Within r2SCAN meta-GGA, WSe2 (P-3m1) (at 8 GPa) (remark: doubtful: it includes the strain energy of another functional's geometry) is found to have a relative enthalpy ΔH vs. the P-6m2 polymorph of 200.4 meV/atom.
Co3Ni (P63/mmc) (at 8 GPa) was studied in RPA@PBEsol (remark: doubtful: it includes the strain energy of another functional's geometry), where its relative enthalpy ΔH vs. the P-6m2 polymorph equals -32.82 meV/atom.